First-principles data

Task: estimate the SevenNet-l3i5 (machine-learned potential) result for the neutral C vacancy (VC) in 2H-SiC (48-atom supercell, Si-rich conditions).
Answer: E_form 2.3 eV

Task: estimate the PBEsol result for a neutral Hg antisite on the Zn site (HgZn) in MgHgZnTe₃ (space group No. 156) (24 atoms per supercell, pure elements as reference).
Answer: E_form 0.4 eV

Task: estimate the r2SCAN result for the neutral N vacancy (VN) in sinoite (Si₂N₂O) (30 atoms per supercell, pure elements as reference) (remark: doubtful).
Answer: E_form 6.0 eV

Q: What does SevenNet-0+D3(BJ) (machine-learned potential) give for the neutral Ga vacancy (VGa) in ordered Ga₀.₅Al₀.₅As₀.₅Sb₀.₅ (space group No. 160) (28 atoms per supercell, pure elements as reference)?
A: The E_form is 0.9 eV.

Task: estimate the AM05 result for the neutral C vacancy (VC) in Ti₂HfCN₂ (space group No. 164) (24 atoms per supercell, pure elements as reference) (remark: doubtful: it includes the strain energy of another functional's geometry).
Answer: E_form 1.2 eV

Task: estimate the r2SCAN result for a neutral interstitial O atom (Oᵢ) in Sc₅InAlN₇ (space group No. 8) (28 atoms per supercell, pure elements as reference) (remark: doubtful: it includes the strain energy of another functional's geometry).
Answer: E_form 0.2 eV

Task: estimate the MACE-MPA-0 (machine-learned potential) result for the neutral Br vacancy (VBr) in Mg₂AsBr (space group No. 160) (28 atoms per supercell, pure elements as reference).
Answer: E_form 3.2 eV

Q: What does PBE give for the neutral Mg self-interstitial (Mgᵢ) in h-BN-type MgO (32-atom supercell, O-rich conditions)?
A: The E_form is 11.4 eV.

Q: What does MACE-MPA-0+D3(BJ) (machine-learned potential) give for a neutral Y vacancy in Y2O3 (space group R-3c) (30-atom cell, O-rich)?
A: The E_form is 3.5 eV.

Task: estimate the PW91 result for a neutral Ru vacancy in Ba3ZrRu2O9 (space group P63/mmc) (30-atom cell, from the pure elements) (remark: doubtful: it includes the strain energy of another functional's geometry).
Answer: E_form 4.3 eV

Q: What does LDA give for the neutral S vacancy (VS) in HfSTe (space group No. 156) (27 atoms per supercell, pure elements as reference) (remark: doubtful: it includes the strain energy of another functional's geometry)?
A: The E_form is 4.3 eV.

Q: What does PBE give for the neutral Si vacancy (VSi) (site 1 of 4) in Ge₁₁Si₄C (space group No. 6) (32 atoms per supercell, pure elements as reference)?
A: The E_form is 2.0 eV.